At the DFT (r2SCAN) level, CaMg4Ir [Cmcm] shows a formation enthalpy of -0.24 eV per atom.
According to HSE06+D3, CdZnTe2 [I-42d] has a formation enthalpy of -0.50 eV per atom.
At the DFT (r2SCAN) level, Ti4BN2 [Cmcm] shows a formation enthalpy of -1.41 eV per atom.
According to DFT (r2SCAN), YAlS3 [Ama2] has a formation enthalpy of -1.80 eV per atom.
At the DFT-PBEsol level, Ti2CrB2 [P4/mbm] shows a formation enthalpy of -0.70 eV per atom.
At the DFT (r2SCAN) level, Sc4Co7Ge6 [Im-3m] shows a formation enthalpy of -0.54 eV per atom.
According to r²SCAN+rVV10, Rh3InPbS2 [R-3m] has a formation enthalpy of -0.57 eV per atom.
At the r²SCAN+U level, MgV4O10 [Amm2] shows a formation enthalpy of -2.45 eV per atom.
At the r²SCAN+rVV10 level, AgZnInTe3 [C2221] shows a formation enthalpy of -0.39 eV per atom.
At the r²SCAN+U level, BaSrFe4O8 [P-31m] shows a formation enthalpy of -2.17 eV per atom.
According to r²SCAN+rVV10, CaCd4Te5 [I-4m2] has a formation enthalpy of -0.72 eV per atom.
At the DFT (r2SCAN) level, HfSnO4 [Cmmm] shows a formation enthalpy of -2.84 eV per atom.
At the DFT (r2SCAN) level, SrZnSnSe4 [Ama2] shows a formation enthalpy of -1.10 eV per atom.
At the HSE06+D3 level, BiSbTe3 [P2/m] shows a formation enthalpy of -0.19 eV per atom.
According to DFT (r2SCAN), Zr4TiN5 [I4/m] has a formation enthalpy of -1.90 eV per atom.
At the DFT (r2SCAN) level, SmTi4N6 [C2/m] shows a formation enthalpy of -1.55 eV per atom.
At the DFT (r2SCAN) level, YbZn2Sb2 [P-3m1] shows a formation enthalpy of -0.54 eV per atom.
According to r²SCANh, In2Ti2O7 [Fd-3m] has a formation enthalpy of -2.57 eV per atom.
According to DFT (r2SCAN), KScTe4 [P4/nbm] has a formation enthalpy of -0.96 eV per atom.
At the DFT-PBEsol level, Sc2CoCuSn2 [P3m1] shows a formation enthalpy of -0.53 eV per atom.
According to r²SCAN+U, KFeF4 [Cmcm] has a formation enthalpy of -2.84 eV per atom.
At the DFT (r2SCAN) level, Ti2FeSi2 [C2/m] shows a formation enthalpy of -0.65 eV per atom.
At the HSEsol level, AgBi3O6 [P2/m] shows a formation enthalpy of -0.82 eV per atom.
At the DFT (r2SCAN) level, CsNa2AsO4 [I-42m] shows a formation enthalpy of -1.84 eV per atom.